Computed values

Hf29Sn18 [R32] (spin-paired calculation) was studied in r2SCAN, where its ΔHf equals -0.41 eV per atom.
Within r2SCAN, a (NH4)4KMgZn6In2F21(100) slab [C2] is found to have a specific surface energy of 0.41 J/m2.
Within r2SCAN, LiInS2 [I4_1/amd] is found to have a modulus of rigidity (G) of 37 GPa and a Young's modulus E of 91 GPa.
AgCd2InS4 [Cm] was studied in r²SCAN+rVV10, where its ΔHf equals -0.65 eV per atom.
Within r2SCAN, RhAuAl2 [Cmme] is found to have a density ρ of 10.01 g cm⁻³, an E_compound − E_competing phases of 25 meV per atom, an E_coh of 4.77 eV per atom and a N(EF) of 0.10 per eV per atom.
RbNiVO4 [R-3] was studied in r²SCAN+U, where its largest local moment equals 1.69 Bohr magnetons, its magnetization equals 0.00 T and its magnetic energy difference ΔE = E_other − EFM (lowest-energy other order) equals -24 meV per magnetic atom.
Within r²SCAN+U+rVV10, Cu4O3(O2) [C2] is found to have a density ρ of 6.16 g cm⁻³ and an E_compound − E_competing phases of 82 meV per atom.
Within r2SCAN, Ni5Cu10BN [P3m1] is found to have a ΔHf of -0.08 eV per atom.